First-principles data

Crystal, Symmetry, Theory, DOS at E_F with SOC [per eV per atom], Atomisation energy per atom including spin-orbit effects [eV/atom]
CuRu6Ta5, "Immm, #71", r2SCAN meta-GGA, 0.54, 6.89